Calculated properties

Task: estimate the PBEsol result for Ge4Se2SnTe3 (space group R3m) (remark: doubtful: the cell is unstable against strain in DFT).
Answer: C11 102.1 GPa, C12 21.67 GPa, C13 28.35 GPa, C33 54.42 GPa and C44 -1.43 GPa

Task: estimate the MACE-MPA-0+D3(BJ) (machine-learned potential) result for KAg3ZrSe4 (space group P-43m).
Answer: C11 49.42 GPa, C12 29.54 GPa and C44 -6.64 GPa

Q: What does EAM (force field) give for Co2MoPt (space group I-4m2)?
A: The C11 is 164.2 GPa, the C12 is 192.1 GPa, the C13 is 176.0 GPa, the C33 is 257.8 GPa and the C44 is 91.88 GPa.

Task: estimate the SevenNet-l3i5 (machine-learned potential) result for RhS2Te (space group R-3m).
Answer: C11 94.09 GPa, C12 65.52 GPa, C13 78.74 GPa, C33 269.5 GPa and C44 -4.19 GPa

Q: What does SevenNet-l3i5 (machine-learned potential) give for Pt3S4 (space group Pm-3n)?
A: The C11 is 77.22 GPa, the C12 is 162.6 GPa, the C44 is 17.48 GPa and the highest Γ-point phonon frequency of the simulation cell is 445.9 cm-1.

Task: estimate the PET-OMat-S (machine-learned potential) result for gadolinium nickelate (space group R-3c).
Answer: C11 144.7 GPa, C12 233.7 GPa, C13 95.18 GPa, C33 244.8 GPa and C44 71.92 GPa